DFT results

[hybrid DFT (HSE06)] Si-I, Cu-Zn pair (Cu_i–Zn_Si), charge 0, spin 1/2, about Cs symmetry, nucleus: Si with 4 Si at 2.35 to 2.36 Å, 3.81 Å from the atom with the most spin, mean of 2 alike: spin-up minus spin-down electron count in the atom's Voronoi cell = 0.016 electrons, spin-up minus spin-down s occupation in the atom's PAW sphere = 0.001 electrons, spin-up minus spin-down p occupation in the atom's PAW sphere = 0.007 electrons